- a-InGaZnO$_4$ (cooling rate 270 K/ps), O atom (bonded to 1 In, 1 Ga and 1 Zn; 2.70 Å from the defect) at an O vacancy holding one H (charge +1; as H on metal; the missing O was bonded to 1 In, 1 Ga and 2 Zn; nearest metals Ga at 1.9 Å, Zn at 2.0 Å, In at 2.1 Å, Zn at 2.6 Å and Ga at 3.5 Å): r2SCAN meta-GGA (remark: not checked against measurements; a learned potential made the glass; without the cell's charged background, about 0.2 eV higher per unit of positive charge; with the core hole its sign may differ) initial-state O 1s binding-energy shift (relative to its element's mean in the defect-free film) -0.43 eV, initial-state O 1s binding-energy shift (relative to the same atom without the defect) -0.12 eV
- amorphous In-Ga-Zn-O (In:Ga:Zn = 2:1:1), O atom (bonded to 3 In and 1 Zn; to 2 In and 1 Zn without the defect; 2.52 Å from the defect) at an O vacancy holding one H (charge -1; as H on metal; the missing O was bonded to 3 In and 1 Zn; nearest metals In at 2.0 Å, In at 2.1 Å, Zn at 2.3 Å, In at 2.5 Å and Zn at 3.3 Å): r2SCAN meta-GGA (remark: not checked against measurements; a learned potential made the glass; it may ionize in a larger cell; metals trap two of the electrons, and in HSE06 such forms are almost never as stable as charge +1; includes a lasting rearrangement of the glass; without the cell's charged background, about 0.2 eV higher per unit of positive charge; with the core hole its sign may differ) initial-state O 1s binding-energy shift (relative to its element's mean in the defect-free film) -0.23 eV, initial-state O 1s binding-energy shift (relative to the same atom without the defect) -0.21 eV
- amorphous In-Ga oxide (In:Ga = 1:1), O atom (bonded to 1 In and 2 Ga; 2.74 Å from the defect) (the lower in shift of 2 such) at an O vacancy (charge 0; the missing O was bonded to 1 In and 2 Ga; nearest metals Ga at 1.5 Å, Ga at 1.6 Å, In at 2.3 Å, In at 3.5 Å and Ga at 3.6 Å): r2SCAN meta-GGA (remark: not checked against measurements; a learned potential made the glass; includes a lasting rearrangement of the glass; with the core hole its sign may differ) initial-state O 1s binding-energy shift (relative to its element's mean in the defect-free film) 0.18 eV, initial-state O 1s binding-energy shift (relative to the same atom without the defect) 0.23 eV
- glassy In$_2$O$_3$, O atom (neighbours In at 2.10 Å (which has 5 O), In at 2.21 Å (6 O), In at 2.21 Å (6 O); 2.48 Å from the defect) at an O vacancy (charge +2; the missing O was bonded to 3 In; nearest metals In at 2.5 Å, In at 2.7 Å, In at 2.8 Å, In at 2.9 Å and In at 3.6 Å): r2SCAN meta-GGA (remark: not checked against measurements; a learned potential made the glass; without the cell's charged background, about 0.2 eV higher per unit of positive charge; with the core hole its sign may differ) initial-state O 1s binding-energy shift (relative to its element's mean in the defect-free film) -0.30 eV, initial-state O 1s binding-energy shift (relative to the same atom without the defect) 0.46 eV
- amorphous In-Ga-O with In:Ga = 1:2, O atom (bonded to 3 In and 1 Ga; 3.90 Å from the defect) at interstitial H (charge +1; as a hydroxyl; nearest metals Ga at 2.3 Å, In at 2.5 Å, In at 2.5 Å, Ga at 2.7 Å and Ga at 2.9 Å): r2SCAN meta-GGA (remark: not checked against measurements; a learned potential made the glass; without the cell's charged background, about 0.2 eV higher per unit of positive charge; with the core hole its sign may differ) initial-state O 1s binding-energy shift (relative to its element's mean in the defect-free film) 0.25 eV, initial-state O 1s binding-energy shift (relative to the same atom without the defect) -0.14 eV
- amorphous In-Zn-O with In:Zn = 1:2, O atom (bonded to 1 In and 3 Zn; 2.76 Å from the defect) at an O vacancy holding one H (charge +1; as H on metal; the missing O was bonded to 1 In and 3 Zn; nearest metals Zn at 1.6 Å, Zn at 2.3 Å, In at 2.3 Å, Zn at 2.9 Å and Zn at 3.6 Å): r2SCAN meta-GGA (remark: not checked against measurements; a learned potential made the glass; includes a lasting rearrangement of the glass; without the cell's charged background, about 0.2 eV higher per unit of positive charge; with the core hole its sign may differ) initial-state O 1s binding-energy shift (relative to its element's mean in the defect-free film) 0.08 eV, initial-state O 1s binding-energy shift (relative to the same atom without the defect) 0.03 eV
- amorphous In-Zn oxide (In:Zn = 2:1), O atom (bonded to 4 In; 3.42 Å from the defect) at an O vacancy (charge +2; the missing O was bonded to 3 In; nearest metals In at 2.2 Å, In at 2.2 Å, In at 2.8 Å, In at 3.3 Å and In at 3.6 Å): r2SCAN meta-GGA (remark: not checked against measurements; a learned potential made the glass; includes a lasting rearrangement of the glass; without the cell's charged background, about 0.2 eV higher per unit of positive charge; with the core hole its sign may differ) initial-state O 1s binding-energy shift (relative to its element's mean in the defect-free film) 0.16 eV, initial-state O 1s binding-energy shift (relative to the same atom without the defect) 0.10 eV
- amorphous Ga-Zn-O with Ga:Zn = 2:1, O atom (bonded to 1 Ga and 2 Zn; 3.02 Å from the defect) at interstitial H (charge +1; as a hydroxyl; nearest metals Zn at 2.3 Å, Ga at 2.4 Å, Zn at 2.6 Å, Zn at 2.8 Å and Ga at 3.1 Å): r2SCAN meta-GGA (remark: not checked against measurements; a learned potential made the glass; without the cell's charged background, about 0.2 eV higher per unit of positive charge; with the core hole its sign may differ) initial-state O 1s binding-energy shift (relative to its element's mean in the defect-free film) -0.09 eV, initial-state O 1s binding-energy shift (relative to the same atom without the defect) 0.09 eV
- amorphous In-Zn oxide (In:Zn = 1:1), O atom (bonded to 2 In and 2 Zn; 3.24 Å from the defect) at interstitial H (charge +1; as a hydroxyl; nearest metals Zn at 2.3 Å, Zn at 2.5 Å, In at 2.7 Å, Zn at 2.7 Å and In at 2.9 Å): r2SCAN meta-GGA (remark: not checked against measurements; a learned potential made the glass; includes a lasting rearrangement of the glass; without the cell's charged background, about 0.2 eV higher per unit of positive charge; with the core hole its sign may differ) initial-state O 1s binding-energy shift (relative to its element's mean in the defect-free film) 0.20 eV, initial-state O 1s binding-energy shift (relative to the same atom without the defect) -0.13 eV
- glassy Ga$_2$O$_3$, O atom (neighbours Ga at 1.84 Å (which has 4 O), Ga at 1.85 Å (4 O), Ga at 1.88 Å (4 O); 3.72 Å from the defect) at an O vacancy holding one H (charge +1; as H on metal; the missing O was bonded to 3 Ga; nearest metals Ga at 1.7 Å, Ga at 1.9 Å, Ga at 2.1 Å, Ga at 3.3 Å and Ga at 3.4 Å): r2SCAN meta-GGA (remark: not checked against measurements; a learned potential made the glass; without the cell's charged background, about 0.2 eV higher per unit of positive charge; with the core hole its sign may differ) initial-state O 1s binding-energy shift (relative to its element's mean in the defect-free film) 0.48 eV, initial-state O 1s binding-energy shift (relative to the same atom without the defect) 0.61 eV
- amorphous Ga-Zn oxide (Ga:Zn = 1:5), O atom (bonded to 4 Zn; 3.88 Å from the defect) at interstitial H (charge -1; as a hydroxyl; nearest metals Zn at 2.4 Å, Zn at 2.4 Å, Zn at 2.4 Å, Ga at 2.9 Å and Zn at 2.9 Å): r2SCAN meta-GGA (remark: not checked against measurements; a learned potential made the glass; metals trap two of the electrons, and in HSE06 such forms are almost never as stable as charge +1; without the cell's charged background, about 0.2 eV higher per unit of positive charge; with the core hole its sign may differ) initial-state O 1s binding-energy shift (relative to its element's mean in the defect-free film) 0.15 eV, initial-state O 1s binding-energy shift (relative to the same atom without the defect) 0.10 eV
- amorphous In-Ga-Zn-O (In:Ga:Zn = 2:2:1), O atom (bonded to 4 In; to 2 In and 1 Zn without the defect; 3.47 Å from the defect) at interstitial H (charge -1; as a hydroxyl; nearest metals In at 2.5 Å, Zn at 2.5 Å, In at 2.9 Å, Zn at 3.0 Å and In at 3.2 Å): r2SCAN meta-GGA (remark: not checked against measurements; a learned potential made the glass; metals trap two of the electrons, and in HSE06 such forms are almost never as stable as charge +1; includes a lasting rearrangement of the glass; without the cell's charged background, about 0.2 eV higher per unit of positive charge; with the core hole its sign may differ) initial-state O 1s binding-energy shift (relative to its element's mean in the defect-free film) 0.12 eV, initial-state O 1s binding-energy shift (relative to the same atom without the defect) 0.19 eV
- amorphous In-Ga-O with In:Ga = 3:1, O atom (bonded to 2 In and 2 Ga; 3.54 Å from the defect) at an O vacancy holding one H (charge -1; as H on metal; the missing O was bonded to 3 In and 1 Ga; nearest metals In at 2.1 Å, Ga at 2.2 Å, In at 2.5 Å, In at 2.7 Å and In at 3.7 Å): r2SCAN meta-GGA (remark: not checked against measurements; a learned potential made the glass; it may ionize in a larger cell; metals trap two of the electrons, and in HSE06 such forms are almost never as stable as charge +1; without the cell's charged background, about 0.2 eV higher per unit of positive charge; with the core hole its sign may differ) initial-state O 1s binding-energy shift (relative to its element's mean in the defect-free film) -0.26 eV, initial-state O 1s binding-energy shift (relative to the same atom without the defect) -0.28 eV
- amorphous In-Zn-O with In:Zn = 1:3, O atom (bonded to 2 In and 2 Zn; 3.39 Å from the defect) at an O vacancy holding one H (charge -1; as H on metal; the missing O was bonded to 1 In and 3 Zn; nearest metals Zn at 1.5 Å, Zn at 2.0 Å, Zn at 2.1 Å, In at 2.1 Å and In at 3.5 Å): r2SCAN meta-GGA (remark: not checked against measurements; a learned potential made the glass; it may ionize in a larger cell; metals trap two of the electrons, and in HSE06 such forms are almost never as stable as charge +1; without the cell's charged background, about 0.2 eV higher per unit of positive charge; with the core hole its sign may differ) initial-state O 1s binding-energy shift (relative to its element's mean in the defect-free film) -0.14 eV, initial-state O 1s binding-energy shift (relative to the same atom without the defect) -0.32 eV
- amorphous In-Ga-Zn-O (In:Ga:Zn = 1:1:4), O atom (neighbours Ga at 1.83 Å (which has 3 O), Zn at 1.99 Å (5 O), Zn at 2.07 Å (4 O), Zn at 2.14 Å (5 O); 2.78 Å from the defect) at interstitial H (charge -1; as H on metal; nearest metals Ga at 1.6 Å, Zn at 2.6 Å, Zn at 2.9 Å, Zn at 3.0 Å and Zn at 3.0 Å): r2SCAN meta-GGA (remark: not checked against measurements; a learned potential made the glass; usually not the lowest form at this charge; without the cell's charged background, about 0.2 eV higher per unit of positive charge; with the core hole its sign may differ) initial-state O 1s binding-energy shift (relative to its element's mean in the defect-free film) -0.27 eV, initial-state O 1s binding-energy shift (relative to the same atom without the defect) -0.31 eV
- amorphous In-Ga-Zn oxide (In:Ga:Zn = 3:1:2), O atom (bonded to 2 In, 1 Ga and 1 Zn; 2.97 Å from the defect) at an O vacancy holding one H (charge +1; as H on metal; the missing O was bonded to 2 In and 2 Zn; nearest metals Zn at 1.9 Å, In at 2.1 Å, In at 2.9 Å, Zn at 3.1 Å and Ga at 3.1 Å): r2SCAN meta-GGA (remark: not checked against measurements; a learned potential made the glass; without the cell's charged background, about 0.2 eV higher per unit of positive charge; with the core hole its sign may differ) initial-state O 1s binding-energy shift (relative to its element's mean in the defect-free film) -0.40 eV, initial-state O 1s binding-energy shift (relative to the same atom without the defect) -0.10 eV